First-principles data

H-passivated 2×1 Si(100) surface with each dimer atom capped by a single H, one impact of a neutral 25 eV He atom, incident along the normal, aimed at a point 0.1 Å from the highest Si atom, on a line that passes 0.58 Å from H 1.4 Å above the top and 0.10 Å from Si at the top, slab at 0 K; PBEsol on r2SCAN geometries (remark: not checked against measurements; a longer run might end differently; one trajectory, not a mean); E_final − E_initial (relaxed slab + outgoing species at rest vs. untouched slab + free projectile): 3.49 eV
reconstructed amorphous SiO₂ with F, one impact of a neutral 25 eV Xe atom, incident along the normal, aimed at a point 0.1 Å from the highest Si atom, on a line that passes 0.89 Å from F 0.8 Å above the top and 0.10 Å from Si 0.4 Å below the top, slab at 0 K; r²SCAN (remark: not checked against measurements; one trajectory, not a mean; a learned potential made the glass); E_final − E_initial (relaxed slab + outgoing species at rest vs. untouched slab + free projectile): 5.32 eV